Computed values

compound & case & theory & remark & result \\
\hline
Si dangling bond with two Si and one O back bonds near the Si(001)/HfO2 interface & 0.4 Å into the Si from interface 1, the upper (001) face of Si against HfO2, total charge 0, reaction: Si-H + HF → Si-F + H2 & r²SCAN+rVV10 & one path at one site in one model; not checked against measurements & initial-state energy E_IS referenced to the isolated neutral passivated dangling bond and HF(g) -0.17 eV; energy at the top of the reaction barrier, taking the isolated uncharged passivated site plus HF in vacuum as zero 0.46 eV; energy of the final state with respect to the neutral passivated site alone and a free HF molecule -1.18 eV; total-energy change from separated reactants to separated products -1.34 eV \\
As DB with one Al, one Ga and one In back bond near the Al2O3/As-terminated In0.5Ga0.5As(001) interface & 1.1 Å into the In0.5Ga0.5As from interface 1, the upper As-terminated (001) face of In0.5Ga0.5As against Al2O3, total charge 0, reaction: among the atoms of As-H + HF, a step that breaks As-H, Al-O and F-H and forms As-As, O-Al, O-Al, Al-O, Al-O and H-H & DFT (r2SCAN) & one path at one site in one model; an end point may not be fully relaxed; may include a change elsewhere in the stack; not checked against measurements & initial-state energy E_IS referenced to the isolated neutral passivated dangling bond and HF(g) 0.19 eV; energy of the final state with respect to the neutral passivated site alone and a free HF molecule -1.32 eV \\